At the PBE level, Na2HF (P4/mmm) (remark: doubtful: it includes the strain energy of another functional's geometry) shows an energy of mixing from NaF and NaH in the Fm-3m structure of 6.618 meV/atom.